Calculated properties

| crystal | symmetry | method | magnetization M [μB/atom] |
|---|---|---|---|
| orthorhombic ScZr<sub>2</sub>Ir<sub>2</sub> | No. 63 | r2SCAN meta-GGA | 0.06 |
| triclinic CuMn<sub>2</sub>(PO<sub>4</sub>)<sub>3</sub> | No. 2 | r2SCAN+U | 0.39 |
| tetragonal Mn<sub>4</sub>Co<sub>5</sub>Ga | No. 123 | r2SCAN meta-GGA | 0.00 |
| orthorhombic Eu(SeO<sub>3</sub>)Br | No. 62 | r2SCAN meta-GGA | 0.00 |